First-principles data

Compound & Case & Theory & Remark & Result \\
\hline
an O vacancy near the interface of amorphous Al2O3 on bixbyite In2O3(001) & 5.1 Å into the amorphous Al2O3 from interface 2, at a site bonded to 3 Al, Fermi level at the VBM of bixbyite In2O3, against O2 molecules & r2SCAN & one site in one model; a nearby site is lower; a lower state of another sort isn't counted; the defect moves or rebonds away from this site; a lower structure may be missing; not checked against measurements & formation energy (charge +2) 0.36 eV \\
O interstitial in amorphous In-Ga-Zn-O (In:Ga:Zn = 1:4:1) & site stable as a peroxide at charge 0, O coordinated by Ga (1.90 Å) and Zn (2.00 Å), its partner O by Ga (2.00 Å) and Ga (2.18 Å), with E$_{F}$ at the CBM and the chemical potential taken from ½O$_{2}$ & r2SCAN & a learned potential made the glass; not checked against measurements, and a related check on crystals missed; one site in one model; a lower form exists & formation energy (charge -2) -1.91 eV \\
CH$_{3}$CHI on Me-amd-precovered Rh(111) (2.5 Me-amd/nm²) & 1.57 nm² cell, Me-amd: N,N'-dimethylacetamidinate & rev-vdW-DF2 & this method missed its lab check on clean surfaces & formation energy (against CH4(g), HI(g) and H2(g)) 1.27 eV \\
COOH adsorbed on the (0001) surface of ruthenium precovered with 1.3 dmpd per nm² & 1.59 nm² cell, dmpd: 2,4-dimethylpentadienyl & r2SCAN+rVV10//rev-vdW-DF2 & the same calculation in rev-vdW-DF2 missed its lab check on clean surfaces & formation energy (against H2O(g), CH4(g) and H2(g)) 1.03 eV \\